When Pm-3m NdHg(100) on Pbca ZnAs(010) is calculated with r²SCAN+rVV10, the shortest distance across the interface is 2.89 angstrom and the interfacial dipole is -1.12 eV. We ran r²SCAN with HSE06 band edges on the V2C/AlGaSb2(001) contact (remark: this method failed its lab check) and found that its Schottky barrier Φn is 0.56 eV and its Schottky barrier Φp is 0.29 eV. We ran r²SCAN+rVV10 with HSE06 band edges on InP(100) [F-43m] on a BaCu2O2(001) [I41/amd] substrate and found that its barrier height for holes going from InP to BaCu2O2 is 0.98 eV and its barrier height for electrons going from BaCu2O2 to InP is -0.23 eV. When a film of Th(111) [Fm-3m] on Y2Si2O7(010) [C2/m] is calculated with r²SCAN+rVV10, the shortest distance across the interface is 2.35 angstrom and the interfacial dipole is 2.24 eV. We ran r²SCAN+rVV10 on a film of Ag3Sn(100) [Pmmn] on CoSn2(100) [I4/mcm] and found that its work of separation per unit area is 1.54 J/m², its shortest distance across the interface is 2.76 angstrom and its interfacial contact potential is 0.05 eV. We ran r²SCAN+rVV10 on a film of TaC(100) [Fm-3m] on Lu2Ti2O7(100) [Fd-3m] and found that its shortest distance across the interface is 2.03 angstrom and its interfacial dipole is -1.69 eV. When TlCl(110) [Pm-3m] on a CuAlSe2(110) [I-42d] substrate is calculated with r²SCAN+rVV10 with HSE06 band edges, the barrier height for holes going from TlCl to CuAlSe2 is -1.52 eV and the barrier height for electrons going from CuAlSe2 to TlCl is -1.56 eV. We ran r²SCAN+rVV10 on a film of Mn3Ga(112) [I4/mmm] on Mg2PN3(100) [Cmc21] (remark: this method failed a lab check: work of separation) and found that its work of separation per unit area is 1.46 J/m².